Simulation summary

compound  space group  functional  modulus of rigidity (G) [GPa]  tensile modulus [GPa]  Poisson ratio  ρ [g/cc]  incompressibility K [GPa]  universal anisotropy factor A_U  measured
Ba₂Sn₃O₈  C2/m  r2SCAN  37.1  99.8  0.34  5.98  104  1.3  -
Mn₄Co₈Al₃Ge  R3̄m  r2SCAN  118  295  0.25  7.71  200  0.90  -
AgScSe₂  P2₁2₁2₁  r2SCAN  24.8  66.0  0.33  5.78  63.7  0.12  density = 5.33 g/cm³ (orthorhombic, AgErSe2 type, X-ray density)
FeNi₃  Imm2  r2SCAN  78.0  208  0.33  8.87  206  0.33  -